crystal, symmetry, method, remark, average volume per atom [Å³/atom]
ordered Zr0.5Hf0.5V2, F-43m, rev-vdW-DF2, -, 16
ordered ZrS0.5Te1.5, Cm, rVV10, doubtful: it relaxed to a cell whose proportions differ from the given one's by over 8%, 30